With r2SCAN with HSE06 band edges, we obtain for a vacant O site in CdSO₄·H₂O in P2₁/c (site 4e at 0.28 0.1 0.23, in the growth that favours it most) (remark: further charges may be stable) a formation energy with the Fermi level at midgap of 2.09 eV. Calculations on Cs1 Nb1 O8 P2(112̄) in C2/m (terminated by 2 O over O, from the bulk band edges) with hybrid DFT (HSE06) yield an ionisation energy of 9.01 eV. Calculations on ordered Mg₀.₅Zn₀.₅S(010) in Pna2₁ (terminated by MgZnS₂ over MgZnS₂, pattern: 2 of 2 that end so) with DFT (r2SCAN) yield an E_surf of 0.57 J/m². Calculations on Sb on Ge's site in Sn3GeO8 in Immm (in the growth that favours it most) with r2SCAN with HSE06 band edges (remark: Its formation energy is below zero at every Fermi level, so either the crystal takes up this defect in bulk, or a competing phase that would limit it isn't listed) yield a formation energy with the Fermi level at midgap of -1.60 eV.